Calculated properties

## Sn5Ge7 (space group C2), +3% biaxial strain in the (010) plane
r²SCAN results
longest distance from Sn to its first shell of neighbours: 2.919 Å
strain normal to the (010) plane: -1.891 %

## SnSiO4 (space group C2), -0.8% uniaxial strain along [010]
PBEsol results
longest distance from Sn to its first shell of neighbours: 1.945 Å
mean transverse strain: 0.247 %

## PbCl2-type SnCl$_2$
rev-vdW-DF2 results
longest distance from Sn to its first shell of neighbours: 3.223 Å

## ordered Sn$_{0.3}$Ge$_{0.4}$Si$_{0.3}$ (space group Cm, no. 8), biaxially strained by +1% in the (11$\bar{2}$0) plane
r²SCAN results
longest distance from Sn to its first shell of neighbours: 2.675 Å
strain normal to the (11-20) plane: -0.557 %

## Ge1 Si8 Sn3 (space group Cm, no. 8), -2% uniaxial strain parallel to [010]
PBEsol results
longest distance from Sn to its first shell of neighbours: 2.615 Å
mean transverse strain: 0.394 %

## Cd2 Se3 Sn2 Te1 (space group Pmmm, no. 47), biaxially strained by +0.75% in the (001) plane
PBE results
longest distance from Sn to its first shell of neighbours: 3.104 Å
strain normal to the (001) plane: -0.663 %

## ordered SnS$_{1.25}$Se$_{0.75}$ (space group Cm, no. 8), biaxially strained by -3% in the (001) plane
PBEsol results
longest distance from Sn to its first shell of neighbours: 2.690 Å
strain normal to the (001) plane: 1.307 %

## ordered Sn$_{0.25}$Si$_{0.75}$O$_2$ (space group P2/m, no. 10), +1.5% uniaxial strain parallel to [001]
PBEsol results
longest distance from Sn to its first shell of neighbours: 2.092 Å
mean transverse strain: -0.497 %

## SnCdO2 (space group Cm), -1% biaxial strain in the (010) plane
rev-vdW-DF2 results
longest distance from Sn to its first shell of neighbours: 2.642 Å
strain normal to the (010) plane: 0.751 %

## Pt1 Se4 Sn1 (space group P2/c, no. 13), -1.6% uniaxial strain parallel to [010]
rev-vdW-DF2 results
longest distance from Sn to its first shell of neighbours: 2.758 Å
mean transverse strain: 1.093 %

## Ge3 Si2 Sn1 (space group Imm2, no. 44), -3% uniaxial strain parallel to [010]
PBEsol results
longest distance from Sn to its first shell of neighbours: 2.616 Å
mean transverse strain: 0.630 %

## Ge1 O8 Si2 Sn1 (space group P2/m, no. 10), +2% uniaxial strain parallel to [010]
PBE results
longest distance from Sn to its first shell of neighbours: 2.098 Å
mean transverse strain: -0.629 %

## ordered Si$_{0.5}$Sn$_{0.5}$ (space group Cm, no. 8), biaxially strained by -1% in the (001) plane
PBEsol results
longest distance from Sn to its first shell of neighbours: 2.788 Å
strain normal to the (001) plane: 0.833 %

## Ag3 Cu3 Sn2 (space group Pm, no. 6), biaxially strained by +0.75% in the (001) plane
PBEsol results
longest distance from Sn to its first shell of neighbours: 3.220 Å
strain normal to the (001) plane: -1.253 %

## PtSn3P2 (space group P1), -0.8% biaxial strain in the (001) plane
PBEsol results
longest distance from Sn to its first shell of neighbours: 2.818 Å
strain normal to the (001) plane: 0.806 %

## SnO (space group Pmn21)
PBE+D3(BJ) results
longest distance from Sn to its first shell of neighbours: 2.169 Å